Simulation summary

* K<sub>4</sub>LiAlO<sub>4</sub> in Pbca, #61: HSE06 hybrid DFT calculated bandgap energy 4.28 eV
* In4Te2S in R-3m: HSE06 hybrid DFT calculated bandgap energy 0.00 eV
* Tl<sub>2</sub>Nb<sub>2</sub>O<sub>7</sub> in Imma, #74: SCAN calculated bandgap energy 0.19 eV
* Y<sub>2</sub>Zn<sub>15</sub>Al<sub>2</sub> in R-3m, #166: r2SCAN meta-GGA calculated bandgap energy 0.00 eV